Calculated properties

## gaseous MoCpCl(CO), name: carbonylchloro(cyclopentadienyl)molybdenum
binary-encounter-Bethe (BEB) theory on G0W0 levels//ωB97X-D3(BJ) results
remark: not checked against measurements
electron-impact ionization rate coefficient (Maxwellian electrons, kT = 2 eV): 1.3e-15 m³/s
electron-impact ionization rate coefficient (Maxwellian electrons, kT = 3 eV): 7.8e-15 m³/s
electron-impact ionization rate coefficient (Maxwellian electrons, kT = 5 eV): 4.1e-14 m³/s
electron-impact ionization rate coefficient (Maxwellian electrons, kT = 10 eV): 1.9e-13 m³/s